Calculated properties

| Formula | Symmetry | Theory | B0 [GPa] |
|---|---|---|---|
| monoclinic Li2Ba2ZrS5 | C2/m, no. 12 | PBEsol | 45 |
| cubic La2InCu | Fm-3m, no. 225 | BEEF-vdW | 47 |